DFT results

* Sc3Pd2Ge4 (space group No. 12), neutral H interstitial (H_i), 27-atom cell: r²SCAN+D3(BJ)-ATM density of states within about 0.4 eV of the Fermi level 0.332 states/eV per atom
* perovskite YTiO3, Cl-for-O substitution (Cl_O) (5-fold site), 1 in 24: vdW-DF2 (remark: doubtful: the moment doesn't fit the electron count, so bands are partly filled on this k-mesh) net spin moment of the cell 7.524 μB, largest spin moment on one atom 0.956 μB